Simulation summary

Within SCAN0, a neutral Te-on-Hg antisite (site 2 of 4) in Cd3Hg4ZnTe8 (Pm) (32-atom cell) is found to have a computed widest band gap in the vicinity of the Fermi level of 1.510 eV and a computed HOMO-LUMO energy gap ΔEHL of 1.510 eV. Sr2In3Bi2 (C2/m) was studied in DFT (LDA), where its average DOS within approximately ±0.2 eV of the Fermi level equals 0.486 states/eV per atom.